Sb$_{2}$SeTe$_{2}$ (space group Pnma), $\mathrm{Se_{i}}^{0}$, 40-atom supercell, referenced to the pure elements | PBEsol | defect formation energy 0.40 eV
SnRh$_{4}$Mg$_{2}$Ge (space group P4/mmm), $\mathrm{O_{i}}^{0}$, 32-atom supercell, referenced to the pure elements | MACE-MPA-0 (machine-learned potential) | defect formation energy -0.01 eV